At the MACE-MPA-0 (machine-learned potential) level, CMo4N4Ta in P3m1 shows an elastic stiffness coefficient c44 of 123.8 GPa and a ν_VRH of 0.328.

According to MACE-MPA-0 (machine-learned potential), Cs2I4Mg in I4/mmm has an elastic stiffness coefficient c44 of 5.51 GPa and a ν_VRH of 0.287.

According to PET-OMat-S (machine-learned potential), AlFe6GaSi4 in P6/mmm has an elastic stiffness coefficient c44 of 78.55 GPa, a maximum phonon frequency at Γ (simulation cell) of 453.3 cm-1, an energy of mixing ΔE_mix (reference states: Fe3GaSi2 and Fe3AlSi2, both in space group P6/mmm) of -0.147 meV per atom, a ν_VRH of 0.257, a longitudinal wave speed c_L in a polycrystal of 7.410 km/s and a S-wave velocity of the polycrystalline material of 4.238 km/s.

At the PET-MAD-S 1.6 (machine-learned potential) level, MgScY in P4/nmm shows an elastic stiffness coefficient c44 of 37.23 GPa, a ν_VRH of 0.327, a longitudinal wave speed c_L in a polycrystal of 4.446 km/s, a S-wave velocity of the polycrystalline material of 2.257 km/s and a θ_D from the mean sound velocity of 250.6 K.